Simulation summary

Al2SeSTe (Cc) was studied in r2SCAN+D3(BJ) (remark: doubtful: it includes the strain energy of another functional's geometry), where its enthalpy of mixing ΔH_mix from the I41md end members Al₂Se₂Te and Al₂S₂Te equals 0.943 meV/atom.